First-principles data

The band of the bend of OH bonded to Si (mixed with the Si-O stretch of OH bonded to Si; motion of the slab's own bonds; the lower in wavenumber of 2 such; 2 modes per cell) at the reacting site before the step O-HfCl3* + Me2NNH2 → O-HfCl2(NHNMe2)* + HCl (earlier: HfCl4 binds at O-H and loses Cl as HCl) on α-cristobalite SiO2(101) with 4.9 single silanols per nm² (1.6 nm² cell) was studied in r2SCAN+rVV10 (remark: not checked against measurements; less sure, as it couples to atoms that were held), where its IR intensity per cell from the dynamic dipole normal to the surface equals 50 km/mol.